Computed values

## MgO (Fm-3m), interstitial O, charge +1, spin 1/2, about C2h symmetry, nucleus: Mg with 6 O at 1.97 to 2.12 Å, 2.12 Å from the atom with the most spin, mean of 2 alike
DFT-HSE06 results
remark: the isotropic part lacks core polarization
isotropic ²⁵Mg hyperfine coupling a: 1.23 MHz
axial ²⁵Mg hyperfine coupling b (A∥ = a + 2b): -0.48 MHz